First-principles data

MgZn<sub>2</sub>O<sub>3</sub> [R3, #146], at a pressure of 15 GPa
functional: DFT (PBEsol)
atomic volume: 10.8 Å3/atom